Calculated properties

- IrSiP in No. 31: r2SCAN net magnetic moment 0.00 μB per atom
- LaMnAlO4 in No. 14: r²SCAN+U density 4.74 g/cm³, energy above competing phases 75 meV/atom